First-principles data

When LaGeH [Cmcm] is calculated with isotropic Eliashberg theory in r2SCAN, the superconducting temperature by isotropic Eliashberg theory in r2SCAN is 0.0 K.